Simulation summary

Calculations on the (111) surface plane of monoclinic RuSi15B8P8 (space group C2) with r2SCAN (remark: may be polar) yield a surface formation energy of 1.60 J m⁻².

Calculations on monoclinic Cu2CdGeSeS3 (space group Cm) with HSE06 yield a computed electronic band gap of 1.41 eV.

Calculations on Hf3Co8Cu (space group Cmcm) with r2SCAN yield a site magnetic moment (max.) of 1.63 Bohr magnetons, a magnetization of 0.74 T, an absolute value of the spin polarization at EF of 51 % and a lowest energy among non-FM spin configurations, referenced to FM of 41 meV per magnetic atom.

With r2SCAN0, we obtain for monoclinic Sc8OsSi7O28 (space group Cm) a mean atomic volume of 11.6 Å^3/atom.